Simulation summary

1. BaYS2 (R-3m): r2SCAN meta-GGA calculated density 4.62 g/cm^3, decomposition energy (negative if stable) 51 meV atom⁻¹, cohesive energy 5.31 eV per atom, total DOS at the Fermi energy 0.31 per eV per atom
2. Cs2S (Pnma): r2SCAN+rVV10 calculated density 4.23 g/cm^3, decomposition energy (negative if stable) -170 meV atom⁻¹, cohesive energy 2.82 eV per atom [experiment: density = 4.19 g/cm³ (direct density measurement), cohesive energy = 188.6 kcal/mol (experimental atomization energy per formula unit)]
3. orthorhombic Th3Si5Te (Ama2, No. 40): r2SCAN+rVV10 calculated density 7.71 g/cm^3, decomposition energy (negative if stable) 44 meV atom⁻¹, cohesive energy 5.84 eV per atom, total DOS at the Fermi energy 0.33 per eV per atom
4. orthorhombic MnAl6: r2SCAN meta-GGA calculated density 3.39 g/cm^3, decomposition energy (negative if stable) 16 meV atom⁻¹, cohesive energy 3.66 eV per atom, total DOS at the Fermi energy 0.30 per eV per atom [experiment: density = 3.307 g/cm³ (X-ray)]
5. LaGe (Cmcm), no spin: r2SCAN+rVV10 calculated density 6.56 g/cm^3, cohesive energy 5.08 eV per atom, total DOS at the Fermi energy 0.832 per eV per atom
6. tetragonal PaAl4 (I4/mmm, No. 139): BEEF-vdW calculated density 5.79 g/cm^3, total DOS at the Fermi energy 1.26 per eV per atom
7. rhombohedral ZnInAlSe4 (R3m, No. 160): r2SCAN+rVV10 calculated density 5.06 g/cm^3, decomposition energy (negative if stable) 86 meV atom⁻¹, cohesive energy 3.47 eV per atom
8. CaWO4 (I41/a): r2SCAN meta-GGA calculated density 6.14 g/cm^3, decomposition energy (negative if stable) -130 meV atom⁻¹, cohesive energy 6.43 eV per atom [experiment: density = 6.1 g/cm³ (scheelite, synthetic)]
9. C14 MgZn2: DFT (PBEsol) calculated density 5.41 g/cm^3, total DOS at the Fermi energy 0.24 per eV per atom [experiment: MgZn2 (η', distorted Ni2In (B8_2) type, P21/m): density = 4.34 g/cm³ (density from lattice constants, precipitate in Al-Zn-Mg alloy, electron diffraction)]
10. trigonal NiPt2Zn3Sb3 (P3m1, No. 156): DFT (PBE) calculated density 9.54 g/cm^3, decomposition energy (negative if stable) 42 meV atom⁻¹, cohesive energy 3.37 eV per atom, total DOS at the Fermi energy 0.37 per eV per atom
11. orthorhombic MoCrAl2B2 (Amm2, No. 38): r2SCAN meta-GGA calculated density 5.68 g/cm^3, decomposition energy (negative if stable) 31 meV atom⁻¹, cohesive energy 5.16 eV per atom, total DOS at the Fermi energy 0.24 per eV per atom
12. hexagonal CuNb2PS2 (P-6m2, No. 187): r2SCAN meta-GGA calculated density 5.86 g/cm^3, cohesive energy 5.35 eV per atom, total DOS at the Fermi energy 0.17 per eV per atom
13. hexagonal CaAcNi4 (P63mc, No. 186): r2SCAN meta-GGA calculated density 8.44 g/cm^3, cohesive energy 4.12 eV per atom, total DOS at the Fermi energy 0.981 per eV per atom
14. K4Mo3O10(OH)2 (P1): r2SCAN meta-GGA calculated density 3.03 g/cm^3, decomposition energy (negative if stable) 46 meV atom⁻¹, cohesive energy 4.85 eV per atom
15. CoGe (Pnma): r2SCAN meta-GGA calculated density 8.37 g/cm^3, decomposition energy (negative if stable) -84 meV atom⁻¹, cohesive energy 4.41 eV per atom [experiment: CoGe (Ni3Sn4 type, C2/m): density = 8.24 g/cm³ (pycnometric)]
16. rhombohedral NaAl(CO3)2 (R-3, No. 148): r2SCAN meta-GGA calculated density 2.91 g/cm^3, decomposition energy (negative if stable) -79 meV atom⁻¹, cohesive energy 5.78 eV per atom